Computed values

α-TeO2 (space group P41212), interstitial Zn (Zn_i) by r2SCAN → zinc Bader net charge at a total defect charge of -2 1.16 e
clean AlN(11-20) slab, neutral Zn atom on Al's site, 1.07 nm² supercell by r²SCAN+rVV10 (remark: charges from the smooth valence density) → Bader charge of the Zn atom (in the top atomic layer) 1.08 e, Bader charge of the Zn atom (in the second atomic layer) 1.09 e, Bader charge of the Zn atom (in the third atomic layer) 1.08 e, Bader charge of the Zn atom (in the fourth atomic layer) 1.08 e, Bader charge of the Zn atom (in the fifth atomic layer) 1.09 e
Bi3SbTe6 (space group R-3m), interstitial Zn, an ordered alloy by r²SCAN+rVV10 → zinc Bader net charge at a total defect charge of +2 0.55 e, zinc Bader net charge at a total defect charge of 0 0.44 e
rhombohedral TiBaO3, interstitial Zn (Zn_i) by r2SCAN → zinc Bader net charge at a total defect charge of +2 1.23 e